DFT results

## MgPtSi [F4̄3m], wavelength: 633, thickness: 10
PBEsol, from the optical spectrum results
free-carrier plasma frequency ωp: 7.47 eV

## Sr₂ReO₃N [Immm]
r2SCAN, from the optical spectrum results
free-carrier plasma frequency ωp: 4.52 eV

## YMgPdSn [F4̄3m]
r2SCAN, from the optical spectrum results
free-carrier plasma frequency ωp: 4.94 eV

## KIn₂C₄ [P6/mmm]
r2SCAN+rVV10, from the optical spectrum results
free-carrier plasma frequency ωp: 3.46 eV

## Au₂ZrAl [Fm3̄m]
r2SCAN, from the optical spectrum results
free-carrier plasma frequency ωp: 5.49 eV

## Pd₅Ga₃ [Cmmm]
r2SCAN, from the optical spectrum results
free-carrier plasma frequency ωp: 4.73 eV

## BaNi₂P₂ [I4/mmm], wavelength: 633, thickness: 10
PBEsol, from the optical spectrum results
free-carrier plasma frequency ωp: 5.05 eV

## Sc₄NiPt₃ [Im3̄m]
r2SCAN, from the optical spectrum results
free-carrier plasma frequency ωp: 6.67 eV